r2SCAN+rVV10 predicts that a surface Zr atom (bonded to 6 O, and to N of the adsorbate; 0.8 Å below the adsorbate-free surface's top heavy atom; one of 2 alike) beside intact adsorbed SiH2(NHtBu)2 on pristine monoclinic ZrO<sub>2</sub>(-111) (areal coverage of 0.75 per square nanometer) has a smallest bond length d(Zr–O) of 2.03 Å, a max. Zr-O bond distance of 2.39 Å and a r(Zr_surf–N_ads) of 2.53 Å.